Calculated properties

Crystal	Symmetry	System	Functional	Result
1T-NbTe2	P-3m1	sheet, 1 layer	PBEsol+DMFT	largest lasting moment of a d shell in the paramagnet 0.261 μB; largest instantaneous moment of a d shell 1.777 μB; mass enhancement of the quasiparticles 1.179
Cr3Si	Pm-3n, no. 223	-	PBEsol+DMFT	largest lasting moment of a d shell in the paramagnet 0.178 μB; largest instantaneous moment of a d shell 1.918 μB; mass enhancement of the quasiparticles 1.246
MoFeRh14	P4/mmm, no. 123	Ag at the Rh position (AgRh) (site 2 of 5), 1 in 28	PBEsol+DMFT	largest lasting moment of a d shell in the paramagnet 2.587 μB; largest instantaneous moment of a d shell 2.849 μB
Ti2TaMo6	C2/m, no. 12	-	PBEsol+DMFT	largest lasting moment of a d shell in the paramagnet 0.159 μB; largest instantaneous moment of a d shell 1.756 μB
MnNi2(001)	I41/amd, no. 141	10.8 Å film	PBEsol+DMFT	largest lasting moment of a d shell in the paramagnet 3.886 μB; largest instantaneous moment of a d shell 3.974 μB
delafossite AgAlO2	R-3m, no. 166	Cu at the Al position (CuAl), 1 in 7	PBEsol+DMFT	largest lasting moment of a d shell in the paramagnet 0.731 μB; largest instantaneous moment of a d shell 0.932 μB
SrCoGe2	R-3m, no. 166	neutral Sr-site vacancy (VSr), 32-atom cell	PBEsol+DMFT	largest lasting moment of a d shell in the paramagnet 0.355 μB; largest instantaneous moment of a d shell 1.414 μB
Co3CuS8	R-3, no. 148	-	PBEsol+DMFT	largest lasting moment of a d shell in the paramagnet 0.429 μB; largest instantaneous moment of a d shell 1.418 μB
Ti2VSi2Ge(100)	Cmmm, no. 65	10.6 Å film	PBEsol+DMFT	largest lasting moment of a d shell in the paramagnet 0.268 μB; largest instantaneous moment of a d shell 1.869 μB; mass enhancement of the quasiparticles 1.215
T′-La4Ni3O8	-	-	PBEsol+DMFT	largest lasting moment of a d shell in the paramagnet 0.485 μB; largest instantaneous moment of a d shell 1.054 μB
PdNi5	P-3m1, no. 164	-	PBEsol+DMFT	largest lasting moment of a d shell in the paramagnet 0.426 μB; largest instantaneous moment of a d shell 1.047 μB
CrCoAl5	P4/mmm, no. 123	neutral Al-site vacancy (VAl) (11-fold site), 28-atom cell	PBEsol+DMFT	largest lasting moment of a d shell in the paramagnet 2.758 μB; largest instantaneous moment of a d shell 3.203 μB